## CsGaS<sub>2</sub>-mC16, under biaxial strain of +1.2% in the (001) plane
HSE06@PBE results
calculated smallest direct gap: 3.997 eV